DFT results

RPBE//rev-vdW-DF2 run on loss of one H atom from adsorbed NH3 to the Ru(10-15) surface, leaving NH2* and H*, at an oxygen precoverage of 8.9 atoms per nm², A = 1.35 nm² (remark: the barrier may be too high, as the path starts above the reactants' lowest state; the layer rearranges into a higher form than its reference, and a lower one may exist; the search may have missed a lower arrangement of the layer) finished: energy of the transition state less that on the clean surface, both relative to the gas = 0.47 eV
RPBE//rev-vdW-DF2 run on the reaction MoCl5* → MoCl4* + Cl* on Mo(110) precovered with 5.3 Cl per nm², 1.12 nm² cell (remark: the layer rearranges into a higher form than its reference, and a lower one may exist; the barrier may be too low, as DFT didn't follow the whole path; the clean surface's value is doubtful) finished: energy of the transition state less that on the clean surface, both relative to the gas = 2.65 eV